DFT results

With BLYP, we obtain for Cr₆S (space group P-31m) a formation energy of 0.4 eV per atom.

With PET-OMat-S (machine-learned potential), we obtain for Sc4NiCu3 (space group P4/mmm) (remark: without LO-TO splitting) a highest zone-center phonon of 243 cm⁻¹.

With PET-OMat-S (machine-learned potential), we obtain for Ba₂CoSbO₆ (space group Fm-3m) (remark: not the ground state) an elastic constant C11 of -118.9 GPa, an elastic constant C12 of 235.7 GPa and an elastic constant C44 of 89.52 GPa.

Calculations on NbMoN₂ (space group Pnnm) with PET-MAD-S 1.6 (machine-learned potential) yield a shear modulus (Hill average) of 190.4 GPa, a Young's modulus (Hill average) of 470.1 GPa, a Poisson's ratio (Hill average) of 0.235, a longitudinal speed of sound in a polycrystal of 7.972 km/s, a transverse speed of sound in a polycrystal of 4.694 km/s and an elastic Debye temperature of 709.1 K.

Calculations on Hf₂SnVO₈ (space group Cmm2) with PET-OMat-S (machine-learned potential) yield a lowest optical phonon at the zone centre (negative if imaginary) of 93.05 cm⁻¹.

Calculations on Ba4Sn2SeS7 (space group P1) with DFT-HSE06 (remark: doubtful: it includes the strain energy of another functional's geometry) yield a formation energy of -1.6 eV per atom.

Calculations on GeSi₃ (space group P-4m2) (-1.5% biaxial strain in the (001) plane) with optPBE-vdW yield an energy relative to the unstrained cell of 4.877 meV/atom and a mean in-plane stress, positive in tension of -2.456 GPa.

Calculations on NbGa (space group Cmcm) (-1% biaxial strain in the (010) plane) with DFT-r2SCAN (remark: without LO-TO splitting) yield a highest zone-center phonon of 308 cm⁻¹.

With PBEsol+SOC, we obtain for LaZn₂GaAl (space group Imm2) a density of states within about 0.2 eV of the Fermi level of 0.288 states/eV per atom.

With DFT-r2SCAN, we obtain for Cu4P (space group I4/m) a bulk modulus of 147 GPa.

Calculations on HfIn₂ (space group P4/mmm) with DFT-r2SCAN yield a formation energy of -0.2 eV per atom.

With vdW-DF-cx, we obtain for AgAuNi₁₀ (space group C2/m) a calculated band gap of 0.0 eV.